First-principles data

With transition-state theory on ωB97M-V//r²SCAN+rVV10, we obtain for the reaction Ru(tmm)(CO)3 → Ru(tmm)(CO)2* + CO (Ru(tmm)(CO)3 = tricarbonyl(trimethylenemethane)ruthenium) at a full inhibitor layer of 1,3-diisopropylimidazol-2-ylidene (bound by IiPr + H* → C9H17N2*; 0.7 per nm²) on SiOCH, modeled as methylated amorphous SiO2 with 2.8 Si-CH3 and 1.4 OH per nm² (A = 1.45 nm², P = 10 Pa) (remark: not checked against measurements; from a constrained structure, not a true saddle; one patch of a glass that a learned potential made; the slab may have a lower form; with estimated vibrations) a log10 of the net turnover frequency in s⁻¹ at 150 °C, neglecting competing reactions of -25.1, a log10 of the net turnover frequency in s⁻¹ at 250 °C, neglecting competing reactions of -20.4 and a log10 of the net turnover frequency in s⁻¹ at 350 °C, neglecting competing reactions of -17.2. Calculations on the reaction [C6H6N]* + SiH3(NSi2H6) → NSi2H6* + [C6H6N]SiH3 at a full inhibitor layer of aniline (bound by aniline → C6H6N* + ½ H2; 5.4 per nm²), less one molecule per cell, on pristine Cu(111) (A = 1.48 nm², P = 10 Pa) with transition-state theory on r²SCAN+rVV10 (remark: not checked against measurements; a higher saddle may lie on the way; from a constrained structure, not a true saddle; other bonds change too; the by-product is still bonded; the top may be a constrained point on the way into the layer; with estimated vibrations) yield a log10 of the net turnover frequency in s⁻¹ at 150 °C, neglecting competing reactions of -16.8, a log10 of the net turnover frequency in s⁻¹ at 250 °C, neglecting competing reactions of -13.6 and a log10 of the net turnover frequency in s⁻¹ at 350 °C, neglecting competing reactions of -11.4.